At the DFT (PBEsol) level, tetragonal Al6NiRu5 (space group P4/mmm) shows a density of states within about 0.4 eV of the Fermi energy of 0.642 states/eV per atom.